First-principles data

Compound & Space group & Theory & Remark & Formation energy from the elements [eV/atom] \\
\hline
WSr₂O₅ & C2/c & DFT-r2SCAN & - & -2.91 \\
ZrS₂Br₂ & C2/m & r²SCAN+D3(BJ)-ATM & - & -1.53 \\
TiZrHf₂N₄ & Cmmm & DFT-PBEsol & - & -1.95 \\
HgSiN₂ & I4̄2d & DFT-r2SCAN & - & -0.37 \\
ZnIn2Cl4 & C2/m & r²SCAN+rVV10 & - & -1.17 \\
La₂MgCa & Fm3̄m & BLYP & - & -0.01 \\
RhLiCs₂F₆ & P3̄m1 & TM & - & -2.52 \\
Pb₅Ge₂Si₃ & Imm2 & rSCAN & doubtful: it includes the strain energy of another functional's geometry & 0.32 \\
Sn₂NiFeNb₂ & I4̄2d & DFT-r2SCAN & - & -0.23 \\
PtHfSi & F4̄3m & rSCAN & doubtful: it includes the strain energy of another functional's geometry & -1.11 \\
Na₂Rb₄AsP & P6̄m2 & DFT-HSE06 & - & -0.31 \\
Mg₂Ti₃ & R3̄m & DFT-r2SCAN & - & 0.21 \\
Nb₂CSb MAX phase & P6₃/mmc & WC & doubtful: it includes the strain energy of another functional's geometry & -0.49 \\
Ni₃Ag₂As & R3̄m & DFT-HSE06 & doubtful: it includes the strain energy of another functional's geometry & -0.04 \\
GaTi₂N & R3̄m & DFT-PBEsol & - & -1.30 \\
Ag3SO4F & P-43m & DFT-PBEsol & - & -0.86 \\
In₂Pt₃Mg & P3̄m1 & MACE-MPA-0 (machine-learned potential) & - & -0.57 \\
Ga₃In₃Sc₂N₈ & P3m1 & DFT-PBEsol & - & -0.60 \\
CaZrH6 & Fm-3m & DFT-r2SCAN & - & -0.08 \\
AuPdTi₄ & Cmmm & DFT-r2SCAN & - & -0.42 \\
Bi₅Ti₂S₁₂ & C2/m & DFT-r2SCAN & - & -0.69 \\
TaNa₃Se₂S₂ & Fmm2 & DFT-HSE06 & - & -1.16 \\
Ba₄Po₃S & Pm3̄m & PET-MAD-S 1.6 (machine-learned potential) & - & -1.97 \\
Ag₃LaSi & I4mm & DFT-PBEsol & - & -0.30 \\
AlBaAs₂O₈ & P3̄m1 & MACE-MPA-0 (machine-learned potential) & - & -2.02 \\
Al₄Ga₃Sr & P4/mmm & DFT-HSE06 & - & -0.22 \\
AlYI₄ & C2/m & TPSS & doubtful: it includes the strain energy of another functional's geometry & -1.02 \\
SnPd₂Cu & Fm3̄m & SCAN & doubtful: it includes the strain energy of another functional's geometry & -0.37 \\
monoclinic AlNbO4 & C2/m & DFT (LDA) & - & -3.23 \\
Nb₂WMoS₄Se₄ & Pmm2 & BEEF-vdW & - & -0.84 \\
Ge₅S₂SeTe₂ & C2/m & DFT-HSE06 & doubtful: it includes the strain energy of another functional's geometry & -0.05 \\
TaCu2Al & P4mm & DFT-PBEsol & - & -0.13 \\